DFT results

With r2SCAN with HSE06's shift, we obtain for melt-quenched amorphous SiZrBaO$_x$ (Si:Zr:Ba = 59:34:7) (remark: a learned potential made the glass) a calculated optical gap E$_{opt}$ from Tauc extrapolation of 5.79 eV and a refractive index at a wavelength of 633 nm of 1.726.

With r2SCAN+rVV10, we obtain for melt-quenched amorphous HfMgAlO$_x$ (Hf:Mg:Al = 63:22:15) (remark: a learned potential made the glass) a density ρ of 7.855 g/cc, an elastic modulus (E) of 150 GPa, an avg. CN of cations of 5.91, a mean bond length of 2.061 Å and a ΔE$_{form}$ of -3.54 eV per atom.

With r2SCAN+rVV10, we obtain for melt-quenched amorphous Si-Al-O-N (cation ratio Si:Al = 65:35, N/(N+O) = 0.24) (remark: a learned potential made the glass) a density ρ of 2.756 g/cc, an elastic modulus (E) of 135 GPa, an avg. CN of cations of 4.11, a mean bond length of 1.721 Å and a ΔE$_{form}$ of -2.51 eV per atom.

Calculations on amorphous Sn56Mg21Ga16Zn7 oxide with r2SCAN with HSE06's shift (remark: a learned potential made the glass) yield a refractive index at a wavelength of 633 nm of 1.982.

With r2SCAN with HSE06's shift, we obtain for amorphous Ge18Si16Sn6Te60 (remark: a learned potential made the glass; this method failed a lab check: Tauc gap, between like materials) a calculated optical gap E$_{opt}$ from Tauc extrapolation of 0.695 eV.

With r2SCAN with HSE06's shift, we obtain for amorphous Hf61Ba39 oxide (remark: a learned potential made the glass) a calculated optical gap E$_{opt}$ from Tauc extrapolation of 5.36 eV and a refractive index at a wavelength of 633 nm of 1.933.

Calculations on melt-quenched amorphous SiAlCaO$_x$ (Si:Al:Ca = 59:31:10) with r2SCAN meta-GGA (remark: a learned potential made the glass) yield an ε$_s$ of 5.42.

With r2SCAN meta-GGA, we obtain for melt-quenched amorphous Al-Si-O-N (cation ratio Al:Si = 69:31, N/(N+O) = 0.21) (remark: a learned potential made the glass) an ε$_s$ of 7.88.

With r2SCAN+rVV10, we obtain for melt-quenched amorphous HfSiTaO$_x$ (Hf:Si:Ta = 35:34:31) (remark: a learned potential made the glass) a density ρ of 6.323 g/cc, an elastic modulus (E) of 90.7 GPa, an avg. CN of cations of 5.20, a mean bond length of 1.926 Å and a ΔE$_{form}$ of -3.20 eV per atom.

With r2SCAN with HSE06's shift, we obtain for melt-quenched amorphous BiNbTiO$_x$ (Bi:Nb:Ti = 58:35:7) (remark: a learned potential made the glass) a calculated optical gap E$_{opt}$ from Tauc extrapolation of 3.77 eV and a refractive index at a wavelength of 633 nm of 2.302.

With r2SCAN meta-GGA, we obtain for melt-quenched amorphous Si–Te–Se (33 at.% Si, 49 at.% Te and 18 at.% Se) (remark: a learned potential made the glass) an ε$_s$ of 9.52.

Calculations on melt-quenched amorphous SiC (atomic ratio Si:C = 22:78, 2.335 g/cm3) with r2SCAN+rVV10 (remark: a learned potential made the glass) yield an elastic modulus (E) of 218 GPa, a mean coordination number ⟨r⟩ of 3.39, a mean bond length of 1.687 Å, a ΔE$_{form}$ of 0.538 eV per atom and a hydrostatic stress (compression positive) of -3.6 GPa.